DFT results

| Compound | Symmetry | Case | Method | Remark | Result |
|---|---|---|---|---|---|
| Ag₉Cu | P2/m | - | optB86b-vdW | - | average DOS within approximately ±0.4 eV of the Fermi level 0.256 states/eV per atom |
| L12 TiAl3 | Pm-3m | Cd substituting for Ti, 25% Cd | DFT (r2SCAN) | - | average DOS within approximately ±0.4 eV of the Fermi level 0.443 states/eV per atom |
| 2H-NbS₂ | P6₃/mmc | Sb(Nb), 1/8 substitution | TASK | - | average DOS within approximately ±0.4 eV of the Fermi level 0.503 states/eV per atom |
| Y₈Si₃Te₃Se | R3̄m | - | DFT (LDA) | - | average DOS within approximately ±0.4 eV of the Fermi level 0.423 states/eV per atom |
| Co₂Ni₂Cu₃ | R3m | - | DFT-PBEsol | - | average DOS within approximately ±0.4 eV of the Fermi level 0.969 states/eV per atom; near-E_F spin polarization -45.24 %; maximum site-projected spin moment 1.611 μ_B |
| Hf₅Pd₃ | P4/mmm | Au(Pd) (site 1 of 2), 1/12 substitution | DFT-PBEsol | doubtful: the average over energy may be far from the value at the Fermi level itself, and can even change the other way | average DOS within approximately ±0.4 eV of the Fermi level 0.783 states/eV per atom |
| Ru | - | - | DFT (r2SCAN) | - | average DOS within approximately ±0.4 eV of the Fermi level 0.756 states/eV per atom |
| RuGa | P4/mmm | at a (001) biaxial strain of -1.5% | HSE12s | - | average DOS within approximately ±0.4 eV of the Fermi level 0.606 states/eV per atom |
| Sc₃RhPd₂Ga₃ | P6̄2m | - | SG4 | - | average DOS within approximately ±0.4 eV of the Fermi level 0.645 states/eV per atom |
| Pd₆AlSn₂ | P6̄2m | - | hybrid DFT (HSE06) | - | average DOS within approximately ±0.4 eV of the Fermi level 0.260 states/eV per atom |
| AuCu2 | I41/amd | - | optB86b-vdW | - | average DOS within approximately ±0.4 eV of the Fermi level 0.283 states/eV per atom |
| HfGa2-type TiAl₂ | - | - | DFT (LDA) | - | average DOS within approximately ±0.4 eV of the Fermi level 0.468 states/eV per atom |
| BaMg₅Ga₂ | Immm | V(Mg)[0] (9-fold site), 32-atom supercell | SCAN | - | average DOS within approximately ±0.4 eV of the Fermi level 0.426 states/eV per atom |
| Ta2TiC3 | P-3m1 | neutral Ta vacancy (site 2 of 2), 48-atom cell | DFT (r2SCAN) | - | average DOS within approximately ±0.4 eV of the Fermi level 0.249 states/eV per atom |
| AgSn₂Sb | R3̄m | Ge(Sn), 1/14 substitution | hybrid DFT (HSE06) | - | average DOS within approximately ±0.4 eV of the Fermi level 0.368 states/eV per atom |
| Hf₃TiC₄ | C2/m | Ta(Ti), 1/6 substitution | BEEF-vdW | - | average DOS within approximately ±0.4 eV of the Fermi level 0.160 states/eV per atom |
| HfZrCN | I4̄m2 | - | DFT-PBEsol | - | average DOS within approximately ±0.4 eV of the Fermi level 0.239 states/eV per atom |
| Ca₃LaPd₄ | P4/mmm | Y(Ca) (next to 6 Ca and 8 Pd), 1/12 substitution | DFT-PBEsol | - | average DOS within approximately ±0.4 eV of the Fermi level 0.405 states/eV per atom |
| ZrTa₂ | P6₃/mmc | - | TM | - | average DOS within approximately ±0.4 eV of the Fermi level 1.479 states/eV per atom |
| Ti₅B₆ | Cmmm | Mo(Ti) (site 3 of 3), 1/20 substitution | DFT-PBEsol | doubtful: the average over energy may be far from the value at the Fermi level itself, and can even change the other way | average DOS within approximately ±0.4 eV of the Fermi level 0.439 states/eV per atom |
| PdIn | Pm3̄m | - | DFT (LDA) | - | average DOS within approximately ±0.4 eV of the Fermi level 0.353 states/eV per atom |
| Ta₃Mo | P1̄ | Ta(Mo)[0], 32-atom supercell | AM05 | - | average DOS within approximately ±0.4 eV of the Fermi level 1.071 states/eV per atom |
| TaMo4S6Se4 | Cm | - | DFT (r2SCAN) | - | average DOS within approximately ±0.4 eV of the Fermi level 0.231 states/eV per atom |
| Nb2CSe2 | - | P substituting for C in a sheet, 1 in 9 | DFT-PBEsol | - | average DOS within approximately ±0.4 eV of the Fermi level 0.243 states/eV per atom |